{"compound": "Mo3Si", "space_group": "No. 223", "system": "isolated 0.43 nm thick (110) slab, 5 atomic layers, both faces Si-terminated, 300 K, current along [1-10]", "method": "PBEsol on rescaled r²SCAN geometries", "remark": "not checked against measurements", "ballistic conductance per unit width G/W [G₀/nm]": 4.33, "area-specific ballistic conductance G_bal/A [×10¹⁵ S/m²]": 0.780, "ballistic conductance per area normalized to the bulk value": 1.01, "relative conductivity σ/σ_bulk (constant-τ approximation, same τ for both)": 0.761}
{"compound": "a single N adatom on bare GaN(10-10)", "method": "r²SCAN+rVV10", "remark": "this method missed its lab check on barriers; the adatom is metastable, as it's lower once it enters or rearranges the surface", "minimum activation energy for surface diffusion by hopping [eV]": 1.601}